First-principles data

When a surface Hf atom (bonded to 6 O; 0.9 Å below the adsorbate-free surface's top heavy atom) beside reacted iPrOH (split into C3H7O (on Hf) and H (on O)) on clean (001) face of HfO2 in the monoclinic phase (adsorbed at an areal density of 0.95/nm²) is calculated with r2SCAN ΔSCF on r2SCAN+rVV10 geometries (remark: its lab check passed, but had no case like this; the surface is metastable, as it has a lower form; other products may be lower; less sure for a transition metal in a compound), the ΔBE(Hf 4f7/2) vs. the substrate peak is 0.09 eV, the ΔBE_initial(Hf 4f7/2) vs. substrate peak is -0.09 eV and the Hf 4f7/2 core-level shift from the substrate line (final-state part only) is 0.18 eV.